Relaxed structures from a DFT study of the etch step (*N)GeF3 + HF(g) → *NH + GeF4(g) (HF breaking the last Ge-N back bond; once the site has reacted with 2 HF; Ge in place of the reacting Si atom; the site also has a dative bond to *NH; the site also has a dative bond to *NH2) on β-Si3N4(0001) with 6.0 NH2 and 6.0 NH per nm²

They can include metastable forms, forms that only their symmetry keeps from distorting, and reference structures, such as a clean host or a free molecule. Many lattices were held, and may come from another functional. Learned potentials proposed many of the starting structures, and made any amorphous part.

A slab (46 H, 68 N and 44 Si atoms), relaxed in r2SCAN+rVV10 with the first 60 atoms held:
158
Lattice="13.1581 0 0 -6.5791 11.3953 0 0 0 25" pbc="T T F"
H 10.907 0.976 6
H 6.859 1.361 6
H 1.971 1.461 6
H 4.328 4.775 6
H 0.28 5.159 6
H 8.55 5.26 6
H -2.251 8.573 6
H 6.859 8.958 6
H 1.971 9.058 6
H 4.546 1.866 6.36
H -0.657 2.727 6.36
H 9.269 3.005 6.359
H -2.033 5.664 6.36
H 5.922 6.525 6.36
H 2.689 6.803 6.359
H 4.546 9.463 6.36
H -0.657 10.323 6.36
H -3.89 10.602 6.359
N 8.772 0 7.197
Si 10.487 0.212 7.197
Si 7.731 1.379 7.197
Si 1.52 2.207 7.197
N -0.203 2.392 7.197
N 4.609 2.426 7.197
N 8.752 2.779 7.197
N 2.193 3.798 7.197
Si 3.908 4.011 7.197
Si 1.152 5.177 7.197
Si 8.099 6.006 7.197
N -1.97 6.225 7.197
N 6.376 6.191 7.197
N 2.173 6.577 7.197
N -4.386 7.597 7.197
Si -2.672 7.809 7.197
Si 7.731 8.975 7.197
Si 1.52 9.804 7.197
N -0.203 9.989 7.197
N 4.609 10.023 7.197
N -4.406 10.375 7.197
N 4.386 0 8.649
N 10.985 1.02 8.649
N 1.97 1.372 8.649
N 6.783 1.406 8.649
Si 5.059 1.591 8.649
Si -1.152 2.42 8.649
Si 9.251 3.586 8.649
N -2.193 3.799 8.649
N 4.406 4.818 8.649
N 0.203 5.205 8.649
N 8.549 5.171 8.649
Si -1.52 5.389 8.649
Si 5.427 6.218 8.649
Si 2.672 7.384 8.649
N 4.386 7.597 8.649
N -2.173 8.617 8.649
N 1.97 8.969 8.649
N 6.782 9.003 8.649
Si 5.059 9.188 8.649
Si -1.152 10.017 8.649
Si -3.908 11.183 8.649
N 8.77 0.004 10.124
Si 10.491 0.201 10.101
Si 7.74 1.395 10.099
Si 1.5 2.216 10.089
N -0.224 2.392 10.101
N 4.631 2.419 10.095
N 8.761 2.797 10.097
Si 3.919 4.001 10.11
Si 1.16 5.189 10.111
Si 8.087 6.003 10.101
N -1.953 6.211 10.097
N 6.362 6.19 10.091
N 2.183 6.591 10.096
N 8.773 7.59 10.131
Si -2.664 7.794 10.101
Si 7.738 8.979 10.101
Si 1.509 9.809 10.097
N -0.215 9.984 10.092
N 4.618 10.012 10.093
N -4.389 10.369 10.089
N 2.197 3.802 10.153
N 2.031 1.341 11.448
Si 5.078 1.573 11.544
Si 2.676 7.411 11.548
N 1.96 8.979 11.549
Si -3.887 11.169 11.544
N 10.976 1.003 11.555
N 6.795 1.421 11.554
Si -1.168 2.403 11.573
Si 9.252 3.604 11.561
N 4.424 4.803 11.57
N 0.225 5.218 11.576
N 8.539 5.179 11.556
Si -1.499 5.386 11.562
Si 5.424 6.217 11.553
N 4.393 7.605 11.642
N -2.168 8.599 11.553
N 6.802 9.03 11.559
Si 5.082 9.195 11.557
Si -1.148 9.99 11.556
N -2.185 3.801 11.661
N -2.17 11.377 11.659
H 2.438 1.983 12.121
N 4.511 2.437 12.913
N 8.75 2.728 12.94
N 6.44 6.248 12.922
N -2.03 6.255 12.936
N 2.182 6.554 12.939
N -0.151 9.988 12.941
N 4.564 10.06 12.938
Si 10.465 0.233 13.025
Si 7.724 1.363 13.012
H 0.559 1.713 13
N -0.252 2.315 13.001
Si 8.128 6.032 13.009
Si -2.678 7.835 13.021
Si 7.726 8.991 13.029
Si 1.543 9.798 13.016
N -4.418 10.372 12.963
Si 3.961 4.053 13.063
Si 1.144 5.203 13.051
N -4.381 7.624 13.18
N 2.179 11.39 13.17
N 2.269 3.945 13.351
H 9.512 2.654 13.619
H 1.911 3.048 13.641
H -0.227 3.104 13.637
H -2.481 5.622 13.601
H 2.939 6.526 13.621
H 6.097 6.925 13.606
H 4.166 9.423 13.628
H -0.51 10.647 13.631
H 4.339 1.814 13.694
H -3.684 10.344 13.671
N 6.714 1.321 14.425
N 0.109 5.102 14.424
N 8.686 5.196 14.415
N -2.228 8.727 14.432
N 6.717 8.895 14.431
N 2.109 8.981 14.432
N 10.828 1.118 14.461
H 8.41 4.23 14.528
N 4.527 4.891 14.452
H -0.65 5.763 14.509
H 11.772 1.452 14.587
H 6.177 2.157 14.615
H 5.502 5.12 14.568
H 1.779 8.039 14.59
H -1.242 8.888 14.583
H 6.071 9.661 14.571
H 10.419 0.749 15.309
H 7.22 1.042 15.257
H 4.048 4.703 15.32
H 0.58 4.942 15.304
H 8.615 5.715 15.28
H -2.682 8.408 15.279
H 7.227 8.695 15.282
H 2.065 9.534 15.278

A slab (4 F, 1 Ge, 46 H, 68 N and 44 Si atoms), relaxed in r2SCAN+rVV10 with the first 60 atoms held:
163
Lattice="13.1581 0 0 -6.5791 11.3953 0 0 0 25" pbc="T T F"
H 10.907 0.976 6
H 6.859 1.361 6
H 1.971 1.461 6
H 4.328 4.775 6
H 0.28 5.159 6
H 8.55 5.26 6
H -2.251 8.573 6
H 6.859 8.958 6
H 1.971 9.058 6
H 4.546 1.866 6.36
H -0.657 2.727 6.36
H 9.269 3.005 6.359
H -2.033 5.664 6.36
H 5.922 6.525 6.36
H 2.689 6.803 6.359
H 4.546 9.463 6.36
H -0.657 10.323 6.36
H -3.89 10.602 6.359
N 8.772 0 7.197
Si 10.487 0.212 7.197
Si 7.731 1.379 7.197
Si 1.52 2.207 7.197
N -0.203 2.392 7.197
N 4.609 2.426 7.197
N 8.752 2.779 7.197
N 2.193 3.798 7.197
Si 3.908 4.011 7.197
Si 1.152 5.177 7.197
Si 8.099 6.006 7.197
N -1.97 6.225 7.197
N 6.376 6.191 7.197
N 2.173 6.577 7.197
N -4.386 7.597 7.197
Si -2.672 7.809 7.197
Si 7.731 8.975 7.197
Si 1.52 9.804 7.197
N -0.203 9.989 7.197
N 4.609 10.023 7.197
N -4.406 10.375 7.197
N 4.386 0 8.649
N 10.985 1.02 8.649
N 1.97 1.372 8.649
N 6.783 1.406 8.649
Si 5.059 1.591 8.649
Si -1.152 2.42 8.649
Si 9.251 3.586 8.649
N -2.193 3.799 8.649
N 4.406 4.818 8.649
N 0.203 5.205 8.649
N 8.549 5.171 8.649
Si -1.52 5.389 8.649
Si 5.427 6.218 8.649
Si 2.672 7.384 8.649
N 4.386 7.597 8.649
N -2.173 8.617 8.649
N 1.97 8.969 8.649
N 6.782 9.003 8.649
Si 5.059 9.188 8.649
Si -1.152 10.017 8.649
Si -3.908 11.183 8.649
N 8.778 0.013 10.115
Si 10.498 0.202 10.108
Si 7.74 1.396 10.101
Si 1.515 2.217 10.086
N -0.216 2.409 10.106
N 4.63 2.417 10.097
N 8.773 2.794 10.102
N 2.197 3.807 10.131
Si 3.917 3.993 10.097
Si 1.162 5.19 10.088
Si 8.087 5.999 10.102
N -1.961 6.207 10.095
N 6.358 6.17 10.097
N 2.171 6.597 10.099
N 8.773 7.583 10.109
Si -2.671 7.797 10.104
Si 7.738 8.968 10.103
Si 1.508 9.819 10.1
N -0.218 9.987 10.094
N 4.624 10.014 10.098
N -4.394 10.366 10.092
N 2.016 1.349 11.445
N 0.211 5.196 11.544
Si 2.661 7.44 11.544
N 1.966 9.006 11.548
Si 5.092 9.168 11.548
Si -3.904 11.174 11.548
N 11.004 0.997 11.58
N 6.793 1.43 11.552
Si 5.075 1.561 11.551
Si -1.157 2.409 11.556
Si 9.244 3.601 11.57
N 4.394 4.797 11.568
N 8.539 5.174 11.557
Si -1.514 5.397 11.561
Si 5.412 6.208 11.553
N 4.381 7.59 11.613
N -2.178 8.591 11.557
N 6.801 8.967 11.553
Si -1.16 9.981 11.563
N -2.177 3.794 11.694
N -2.183 11.373 11.653
H 2.215 1.97 12.225
N 4.54 2.413 12.948
N 8.731 2.728 12.947
Si 1.188 5.22 12.948
N 6.406 6.181 12.943
N 2.124 6.614 12.944
N -0.165 9.973 12.945
N 4.586 10.034 12.931
N -4.495 10.385 12.937
Si 10.461 0.181 13.034
H 0.277 1.338 12.979
Si 7.716 1.349 13.018
Si 3.887 3.978 12.989
Si 8.108 6.018 13.017
N -1.996 6.255 12.952
Si -2.689 7.833 13.047
Si 1.527 9.801 13.044
N -0.183 2.253 13.064
N 8.762 7.598 13.118
Si 7.722 8.972 13.051
N 2.187 11.393 13.112
N 2.211 3.884 13.22
H 4.075 1.781 13.598
H -2.494 5.646 13.607
H -0.522 10.624 13.642
H -0.94 2.131 13.75
H 9.448 2.747 13.668
H 5.942 6.694 13.695
H 2.782 6.782 13.713
H 4.54 9.424 13.741
H -4.148 10.778 13.804
N 6.75 1.242 14.431
N 0.243 4.869 14.437
H -0.767 4.963 14.394
N 8.692 5.213 14.428
N 10.855 0.992 14.511
F 2.108 1.468 14.497
N 4.491 4.745 14.522
N -2.264 8.576 14.516
N 1.847 9.048 14.549
N 6.903 9.069 14.55
Ge 1.227 3.027 14.573
H 8.366 4.282 14.64
H 4.384 5.892 14.639
H 6.023 1.902 14.65
H 5.483 4.561 14.664
F 4.348 7.189 14.747
H 1.287 8.218 14.697
H -1.353 8.966 14.69
H 6.453 9.952 14.747
H 2.792 8.82 14.841
H 6.319 8.321 14.907
H 11.735 0.91 15.006
H -2.985 8.957 15.11
H 7.138 0.783 15.242
H 10.104 0.968 15.188
H 3.942 4.326 15.285
H 0.561 5.381 15.258
H 8.744 5.794 15.256
F 0.003 2.388 15.682
F 2.223 3.683 15.923

A slab (4 F, 1 Ge, 46 H, 68 N and 44 Si atoms), relaxed in r2SCAN+rVV10 with the first 60 atoms held:
163
Lattice="13.1581 0 0 -6.5791 11.3953 0 0 0 25" pbc="T T F"
H 10.907 0.976 6
H 6.859 1.361 6
H 1.971 1.461 6
H 4.328 4.775 6
H 0.28 5.159 6
H 8.55 5.26 6
H -2.251 8.573 6
H 6.859 8.958 6
H 1.971 9.058 6
H 4.546 1.866 6.36
H -0.657 2.727 6.36
H 9.269 3.005 6.359
H -2.033 5.664 6.36
H 5.922 6.525 6.36
H 2.689 6.803 6.359
H 4.546 9.463 6.36
H -0.657 10.323 6.36
H -3.89 10.602 6.359
N 8.772 0 7.197
Si 10.487 0.212 7.197
Si 7.731 1.379 7.197
Si 1.52 2.207 7.197
N -0.203 2.392 7.197
N 4.609 2.426 7.197
N 8.752 2.779 7.197
N 2.193 3.798 7.197
Si 3.908 4.011 7.197
Si 1.152 5.177 7.197
Si 8.099 6.006 7.197
N -1.97 6.225 7.197
N 6.376 6.191 7.197
N 2.173 6.577 7.197
N -4.386 7.597 7.197
Si -2.672 7.809 7.197
Si 7.731 8.975 7.197
Si 1.52 9.804 7.197
N -0.203 9.989 7.197
N 4.609 10.023 7.197
N -4.406 10.375 7.197
N 4.386 0 8.649
N 10.985 1.02 8.649
N 1.97 1.372 8.649
N 6.783 1.406 8.649
Si 5.059 1.591 8.649
Si -1.152 2.42 8.649
Si 9.251 3.586 8.649
N -2.193 3.799 8.649
N 4.406 4.818 8.649
N 0.203 5.205 8.649
N 8.549 5.171 8.649
Si -1.52 5.389 8.649
Si 5.427 6.218 8.649
Si 2.672 7.384 8.649
N 4.386 7.597 8.649
N -2.173 8.617 8.649
N 1.97 8.969 8.649
N 6.782 9.003 8.649
Si 5.059 9.188 8.649
Si -1.152 10.017 8.649
Si -3.908 11.183 8.649
N 8.777 0.015 10.108
Si 10.495 0.209 10.105
Si 7.741 1.398 10.099
Si 1.517 2.214 10.089
N -0.213 2.413 10.105
N 4.627 2.414 10.096
N 8.769 2.8 10.102
N 2.199 3.804 10.135
Si 3.919 3.993 10.102
Si 1.164 5.188 10.088
Si 8.087 6 10.101
N -1.958 6.212 10.095
N 6.359 6.168 10.098
N 2.171 6.595 10.1
N 8.771 7.585 10.108
Si -2.672 7.8 10.103
Si 7.732 8.966 10.105
Si 1.513 9.82 10.097
N -0.213 9.984 10.092
N 4.617 10.015 10.098
N -4.395 10.363 10.097
N 2.016 1.34 11.452
N 6.793 1.433 11.548
Si 5.077 1.557 11.546
Si -1.161 2.422 11.549
N 0.214 5.194 11.545
Si 2.664 7.438 11.545
N 1.983 9.01 11.543
N 10.981 1.031 11.561
Si 9.246 3.606 11.569
N 4.398 4.79 11.578
N 8.547 5.183 11.555
Si -1.509 5.404 11.561
Si 5.414 6.203 11.556
N 4.381 7.583 11.612
N -2.178 8.595 11.555
N 6.791 8.959 11.559
Si 5.074 9.173 11.553
Si -1.147 9.978 11.563
Si -3.895 11.167 11.553
N -2.175 11.367 11.649
N -2.177 3.807 11.694
H 2.233 1.971 12.219
N 4.536 2.397 12.941
N 8.725 2.743 12.949
Si 1.191 5.211 12.948
N 6.418 6.186 12.94
N 2.122 6.611 12.947
N -0.144 9.966 12.941
N 4.585 10.054 12.922
Si 10.464 0.194 13.015
H 0.272 1.342 12.957
Si 7.717 1.357 13.011
Si 3.897 3.968 13.006
Si 8.119 6.027 13.014
N -1.982 6.26 12.958
Si -2.676 7.834 13.046
Si 7.721 8.972 13.037
Si 1.553 9.808 13.04
N -4.476 10.378 12.959
N 8.771 0.012 13.089
N -0.188 2.255 13.057
N -4.384 7.612 13.108
N 2.214 3.875 13.225
H 4.091 1.763 13.6
H -2.485 5.651 13.609
H -0.506 10.603 13.649
H -0.949 2.12 13.741
H 9.44 2.761 13.671
H 5.946 6.646 13.718
H 2.779 6.766 13.714
H 5.117 9.749 13.745
H -4.355 10.952 13.789
N 6.754 1.239 14.427
N 0.241 4.86 14.436
H -0.769 4.957 14.393
N 8.707 5.234 14.429
N 10.871 0.999 14.492
F 2.085 1.44 14.496
N 4.504 4.702 14.532
N -2.212 8.528 14.538
N 1.921 9.075 14.542
N 6.754 9.099 14.464
Ge 1.213 3.017 14.568
H -1.245 8.803 14.638
H 6.036 1.906 14.654
H 8.377 4.307 14.656
H 5.492 4.503 14.673
H 4.419 5.933 14.703
H 1.424 8.214 14.726
F 4.419 7.1 14.841
H 2.896 8.927 14.78
H 6.263 8.314 14.877
H -2.814 9.238 14.931
H 11.747 0.863 14.984
H 7.156 0.79 15.238
H 10.122 0.959 15.171
H 8.786 5.822 15.249
H 7.091 9.722 15.185
H 3.954 4.28 15.29
H 0.56 5.367 15.259
F -0.006 2.369 15.679
F 2.208 3.652 15.926
